Calculations on the reaction Rh(EtCp)(cod)* → Rh(cyclo[CCH2CH2CHCHCH2CH2CH])(EtCp)* + H* on Rh(211) precovered with 1.1 (EtCp) per nm² (1.78 nm² cell, cod: 1,5-cyclooctadiene) with rev-vdW-DF2 (remark: this method missed its lab check on clean surfaces' barriers; DFT didn't follow the whole path; it binds differently on the clean surface) yield a transition-state destabilisation relative to the clean surface, both energies referenced to the gas (positive = less stable) of 0.50 eV.
Calculations on the reaction Mo(acac)3* + O* → Mo(acac)2* + CH3C(O)2CHC(CH3)O* on Mo(110) precovered with 6.8 O per nm² (1.75 nm² cell, acac: acetylacetonate) with rev-vdW-DF2 (remark: this method missed its lab check on clean surfaces' barriers; a lower path, on which other bonds change too, may exist; the clean surface's cell may differ in width; the clean surface's value is doubtful) yield a transition-state destabilisation relative to the clean surface, both energies referenced to the gas (positive = less stable) of 1.97 eV.
Calculations on (CH3)2NNH2* → CH3N(CH2)NH2* + H* on Ir(111) precovered with 1.9 hfac nm⁻² (1.61 nm² cell, hfac: hexafluoroacetylacetonate) with r2SCAN+rVV10//rev-vdW-DF2 (remark: the same calculation in rev-vdW-DF2 missed its lab check on clean surfaces' barriers; the clean surface's cell may differ in width) yield a transition-state destabilisation relative to the clean surface, both energies referenced to the gas (positive = less stable) of -0.43 eV.
With rev-vdW-DF2, we obtain for the step RuF5* + Al* → RuF4* + AlF* on Al-terminated RuAl(100) at a pre-existing Al coverage of 14.9 per nm² (slab cell with a surface area of 1.07 nm²) (remark: this method missed its lab check on clean surfaces' barriers; the surface itself rearranges; the layer is metastable; the clean surface's value is doubtful; the barrier may be too low, as DFT didn't follow the whole path; further bonds break past the saddle) a transition-state destabilisation relative to the clean surface, both energies referenced to the gas (positive = less stable) of 0.75 eV.
With r2SCAN+rVV10//rev-vdW-DF2, we obtain for the reaction TiBr4* → TiBr3* + Br* on Al-terminated Al3Ti(110) precovered with 5.7 C2H5 per nm² (1.4 nm² cell) (remark: the same calculation in rev-vdW-DF2 missed its lab check on clean surfaces' barriers; the barrier may be too high, as the path starts above the reactants' lowest state; the program warned about an electronic state; the layer rearranges into a higher form than its reference, and a lower one may exist; only an estimate, as no saddle converged; it binds differently on the clean surface; the clean surface's value is doubtful) a transition-state destabilisation relative to the clean surface, both energies referenced to the gas (positive = less stable) of 2.64 eV.
With r2SCAN+rVV10//rev-vdW-DF2, we obtain for the reaction Si3H8* → SiH3SiH2SiH2* + H* on Si-terminated PtSi(011) (axes b < a < c) precovered with 6.3 Cl per nm² (slab cell with a surface area of 1.58 nm²) (remark: the same calculation in rev-vdW-DF2 missed its lab check on clean surfaces' barriers; the surface itself rearranges; it binds differently on the clean surface) a transition-state destabilisation relative to the clean surface, both energies referenced to the gas (positive = less stable) of 0.81 eV.
With rev-vdW-DF2, we obtain for the reaction Ni(dmap)2* → Ni(CH3N(CH3)CH2C(CH3)O)(dmap)* + H* on Al/Ni-terminated NiAl(110) precovered with 4.9 C2H5 per nm² (1.64 nm² cell, dmap: 1-dimethylamino-2-propoxide) (remark: this method missed its lab check on clean surfaces' barriers; the barrier may be too high, as the path starts above the reactants' lowest state; it binds differently on the clean surface) a transition-state destabilisation relative to the clean surface, both energies referenced to the gas (positive = less stable) of 1.12 eV.
With RPBE//rev-vdW-DF2, we obtain for SiH3Cl* dissociation into SiH3* and Cl* on Si-terminated Mo3Si(110) with 5.9 preadsorbed I atoms per nm² (slab cell with a surface area of 1.35 nm²) (remark: it binds differently on the clean surface) a transition-state destabilisation relative to the clean surface, both energies referenced to the gas (positive = less stable) of 3.03 eV.
With RPBE//rev-vdW-DF2, we obtain for the reaction Ru(acac)2(CO)2* → Ru(acac)(CO)2* + acac* on Ru(10-15) precovered with 10.6 B per nm² (1.69 nm² cell, acac: acetylacetonate) (remark: the barrier may be too high, as the path starts above the reactants' lowest state; the surface itself rearranges; the search may have missed a lower arrangement of the layer; the clean surface was searched harder than the layer; DFT didn't follow the whole path; it binds differently on the clean surface; the clean surface's value is doubtful) a transition-state destabilisation relative to the clean surface, both energies referenced to the gas (positive = less stable) of 0.65 eV.
Calculations on the reaction Ni(CH2CHCH2)(Cp)* → Ni(CH2CHCH)(Cp)* + H* on Si-terminated NiSi2(111) precovered with 5.2 H per nm² (1.15 nm² cell) with optB88-vdW//rev-vdW-DF2 (remark: the same calculation in rev-vdW-DF2 missed its lab check on clean surfaces' barriers; it binds differently on the clean surface) yield a transition-state destabilisation relative to the clean surface, both energies referenced to the gas (positive = less stable) of 0.03 eV.
Calculations on the reaction Cu(hfac)(cod)* → Cu(CF3C(O)CC(CF3)O)(cod)* + H* on Al-terminated θ-CuAl2(001) precovered with 21.9 Cu per nm² (1.83 nm² cell, cod: 1,5-cyclooctadiene, hfac: hexafluoroacetylacetonate) with RPBE//rev-vdW-DF2 (remark: the barrier may be far too high, as the path may not begin at the reactant's lowest pose; counts from the reactant's rearranged layer; the top may be too high, as its layer is in a higher form than the reactant's; the layer is metastable; the clean surface was searched harder than the layer; it binds differently on the clean surface) yield a transition-state destabilisation relative to the clean surface, both energies referenced to the gas (positive = less stable) of 0.25 eV.
With rev-vdW-DF2, we obtain for the reaction HI* → H* + I* on Al-terminated γ-TiAl(110) precovered with 7.3 I per nm² (1.37 nm² cell) (remark: this method missed its lab check on clean surfaces' barriers; the layer has a lower arrangement that the search missed; the surface itself rearranges; counts from the reactant's rearranged layer; the search may have missed a lower arrangement of the layer; may include a further rebuilding of the surface; the clean surface's value is doubtful) a transition-state destabilisation relative to the clean surface, both energies referenced to the gas (positive = less stable) of 0.36 eV.
With r2SCAN+rVV10//rev-vdW-DF2, we obtain for the reaction Co(tmeda)Cl2* → Co(CH3N(CH2)CH2CH2N(CH3)CH3)Cl2* + H* on Si-terminated CoSi2(111) precovered with 16.1 Si per nm² (1.49 nm² cell, tmeda: tetramethylethylenediamine) (remark: the same calculation in rev-vdW-DF2 missed its lab check on clean surfaces' barriers; the clean surface was searched harder than the layer; only an estimate, as no saddle converged; a reactant or product has no intact minimum; it binds differently on the clean surface) a transition-state destabilisation relative to the clean surface, both energies referenced to the gas (positive = less stable) of 0.93 eV.
Calculations on the surface reaction SiCl4_ad → SiCl3_ad + Cl_ad on Si-terminated MoSi2(112) (tetragonal phase) in the presence of 5.6 coadsorbed I per nm² (slab cell with a surface area of 1.24 nm²) with r2SCAN+rVV10//rev-vdW-DF2 (remark: the same calculation in rev-vdW-DF2 missed its lab check on clean surfaces' barriers; the barrier may be too high, as the path starts above the reactants' lowest state; the surface itself rearranges; the layer rearranges into a higher form than its reference, and a lower one may exist; the search may have missed a lower arrangement of the layer; it binds differently on the clean surface) yield a transition-state destabilisation relative to the clean surface, both energies referenced to the gas (positive = less stable) of 1.57 eV.
With RPBE//rev-vdW-DF2, we obtain for SiH3CH3* → CH3* + SiH3* on the (110) face of CsCl-type RuSi, Ru/Si-terminated, with an Si precoverage of 14.4 per nm² (slab cell with a surface area of 0.97 nm²) (remark: it binds differently on the clean surface) a transition-state destabilisation relative to the clean surface, both energies referenced to the gas (positive = less stable) of 1.75 eV.
Calculations on the formation of Rh(CO)2* and Cl* from RhCl(CO)2* on the Al/Rh-terminated RhAl(110) slab with CH3CH(CH2)CH3 preadsorbed at a surface density of 3.0 nm⁻² (slab cell with a surface area of 1.01 nm²) with rev-vdW-DF2 (remark: this method missed its lab check on clean surfaces' barriers; the clean surface's value is doubtful) yield a transition-state destabilisation relative to the clean surface, both energies referenced to the gas (positive = less stable) of 0.15 eV.